Computed values

| Crystal | Case | Theory | Remark | Result |
|---|---|---|---|---|
| Nb at the Σ11 (332)[1-10] symmetric tilt grain boundary in bcc Mo | solute coverage of one atom per 0.93 nm² | PBEsol | only its sign in r2SCAN was checked against measurements | free-surface minus interface segregation energy per solute atom (Rice-Wang, negative = embrittling), with the solute at its as-cleaved surface site 0.10 eV |
| Cu Σ5 (001) twist GB (fcc) with Ag | solute coverage of one atom per 0.64 nm² | r²SCAN | only its sign was checked against measurements | change in ideal work of separation per segregant atom, Rice-Wang thermodynamic model, segregant at its most favourable site on either fracture surface (negative if embrittling) -0.22 eV; ΔW_sep (solute at its lowest-energy fracture-surface site) -0.06 J m⁻² |